First-principles data

the gas-phase ion-pair formation e⁻ + GaMe2(NSi2H6) → GaMe(NSi2H6)⁺ + CH3⁻ + e⁻ by CCSD(T)//ωB97X-D3(BJ) (remark: not checked against measurements) => thermodynamic threshold energy at 0 K 9.48 eV
gas-phase dissociative electron attachment e⁻ + As(OEt) → As⁻ + OEt by PBE0-D3(BJ)//ωB97X-D3(BJ) (remark: not checked against measurements; a structure keeps a stray imaginary mode) => thermodynamic threshold energy at 0 K 1.83 eV
dissociative ionization of gas-phase GeH2F by electron impact to give GeHF⁺ + H + 2e⁻ by r2SCAN-D4//ωB97X-D3(BJ) (remark: not checked against measurements) => thermodynamic threshold energy at 0 K 11.60 eV
dissociative electron attachment to gas-phase HSCH2CH2SH yielding HSCH2CH2S⁻ + H, parent molecule: 1,2-ethanedithiol by r2SCAN-D4//ωB97X-D3(BJ) (remark: not checked against measurements) => thermodynamic threshold energy at 0 K 1.27 eV